DFT results

crystal; space group; theory; remark; result
Co4Al3Si; Im-3m; RPA@PBEsol; doubtful: it includes the strain energy of another functional's geometry; mixing energy relative to CoSi and CoAl in the Pm-3m structure -3.356 meV atom⁻¹
orthorhombic Ti2VMo9; Immm, orthorhombic; DFT-PBEsol; -; ΔEf -0.1 eV per atom